Calculated properties

[DFT (PBEsol)] Pt-Co-Al compound Pt₂CoAl₃ in P4/mmm, #123: ΔH_f = -0.83 eV per atom
[MACE-MPA-0 (machine-learned potential)] Co-Pt-Ni compound CoPt₂Ni₅ in I4/mmm, #139: ΔH_f = -0.02 eV per atom
[N12] CdSn3Se4 in R-3m (remark: doubtful: it includes the strain energy of another functional's geometry): ΔH_f = -0.38 eV per atom
[r2SCAN meta-GGA] Sn2PbBi2 in I4/mmm: ΔH_f = 0.17 eV per atom
[DFT (PBEsol)] FePtAuCu in I-4m2: ΔH_f = -0.04 eV per atom
[PET-OMat-S (machine-learned potential)] CoWP2 in P63/mmc: ΔH_f = -0.51 eV per atom
[rev-vdW-DF2] SnGeSTe in Pm, #6: ΔH_f = -0.30 eV per atom
[PET-MAD-S 1.6 (machine-learned potential)] Hf₃ZrSb₂As₂ in P-3m1, #164, P-3m1 order with 5% unlike pairs: ΔH_f = -0.97 eV per atom